DFT results

ZrTi2Pt9 (P-3m1) by r²SCAN => volume 15.5 Å³/atom
ScTaNi4Ga2 (Amm2) by HSE => volume 13.8 Å³/atom
tetragonal InMn$_2$Rh$_3$ (P4/mmm) by GGA-PBEsol => volume 14.3 Å³/atom
monoclinic CaMgLa$_4$Se$_3$S$_3$ (P2/m) by r²SCAN => volume 25.5 Å³/atom